Computed values

trigonal Zr2CuZn6 (P-3m1, trigonal) by HSEsol+SOC → calculated energy gap 0.00 eV
orthorhombic CsLiI2 (Immm, orthorhombic), (001) facet, 8.6 Å slab by MGGAC → calculated energy gap 5.02 eV
CaMg5Sn6, (010)-oriented film, film thickness ca. 14 Å, Miller indices {110} referred to the underlying tetragonal lattice by HSE06 → calculated energy gap 0.00 eV
cubic Pd2Ni6N (Fm-3m, cubic), (111) facet, 4.2 Å slab by HSE06 → calculated energy gap 0.00 eV
orthorhombic Cd2HgTe3 (Imm2, orthorhombic), (010) facet, 13.8 Å slab by HSE06 → calculated energy gap 1.49 eV
tetragonal ReCr2O6 (P4_2/mnm, tetragonal) by HSE06 → calculated energy gap 1.36 eV
SrPdIn (Pnma) by vdW-DF3-opt2 → calculated energy gap 0.00 eV
orthorhombic Ge3Si (Pmm2, orthorhombic), (010) facet, 6.5 Å film with H-terminated surfaces by PBEsol → calculated energy gap 0.81 eV
SnPbGe6Se6Te2 (Pm) by rMS-RPBEl → calculated energy gap 0.19 eV
monoclinic MnCoFePt5Pd2Ni2 (Pm, monoclinic) by HSE06 → calculated energy gap 0.00 eV
tetragonal FePt4Ni4 (I4/mmm, tetragonal) by r2SCAN+rVV10 → calculated energy gap 0.00 eV
Hf2NiP (P21/m) by HSE06 → calculated energy gap 0.00 eV
monoclinic Hf2VSe3Te3 (Cm, monoclinic), isolated sheet, number of layers: 1 by HSE06+D3(BJ) → calculated energy gap 0.00 eV
monoclinic Sb6S4Te5 (Cm, monoclinic) by r2SCAN+rVV10+SOC → calculated energy gap 0.28 eV
orthorhombic CaNbBi2O8 (Cmmm, orthorhombic), (010) facet, 3.6 Å slab by r2SCAN → calculated energy gap 0.00 eV
hexagonal V4InGaC2 (P-6m2, hexagonal) by HSEsol → calculated energy gap 0.00 eV
Pt5Al (P4/mmm), (110) surface, 9.8 Å film by LDA+SOC → calculated energy gap 0.00 eV
tetragonal Sr4Sb2O (I4mm, tetragonal), (100) facet, 7.4 Å slab by AM05 → calculated energy gap 0.00 eV
orthorhombic SnSeCNF (Pnma, orthorhombic) by optPBE-vdW → calculated energy gap 2.66 eV
tetragonal Na4InBr5 (I4/m, tetragonal), (100) facet, 19.2 Å slab by sX-LDA → calculated energy gap 2.67 eV
MoO2, (111) film, about 8 Å thick, with Se for the outermost O by MGGAC → calculated energy gap 0.00 eV
cubic LaIrGe (P2_13, cubic), (001) facet, 12.9 Å slab by HSE06 → calculated energy gap 0.00 eV; vs experimental value: bulk LaIrGe (tI12 (LaPtSi), I41md): band gap = 0 eV (a metal, no gap)
In4P3As, (11-20)-oriented film, roughly 10 Å in thickness, corresponding to a {110} face of the cubic parent by HSEsol → calculated energy gap 1.51 eV
orthorhombic Ca4AuSnN2 (Amm2, orthorhombic), (110) facet, 7.1 Å slab by HSE06 → calculated energy gap 0.00 eV
monoclinic V3S4 (C2/m, monoclinic), (110) facet, 12.2 Å slab by PBEsol (remark: not the ground state) → calculated energy gap 0.00 eV
tetragonal Sc3MnNi2 (P4/mmm, tetragonal), (110) facet, 6.6 Å slab by HSE06 → calculated energy gap 0.00 eV
monoclinic MgCd3S2Se2 (Cm, monoclinic) by HSE06 → calculated energy gap 1.93 eV
tetragonal Ru3RhAl4 (I4/mmm, tetragonal), (100) facet, 4.2 Å slab by LDA → calculated energy gap 0.00 eV
tetragonal Th2NSbO (I-4m2, tetragonal), (100) facet, 8.0 Å slab by SCAN+rVV10 → calculated energy gap 0.00 eV
orthorhombic Ti5Ge (Cmmm, orthorhombic), (100) facet, 5.8 Å slab by HSE06 → calculated energy gap 0.00 eV
tetragonal Sc2InAlN4 (P4/mmm, tetragonal), (110) facet, 6.7 Å slab by PBEsol → calculated energy gap 0.37 eV
HfTi2Al2, (100)-oriented film, thickness: approx. 7 Å, indexing: ordered cell, substitution: In for outermost Al by WC → calculated energy gap 0.00 eV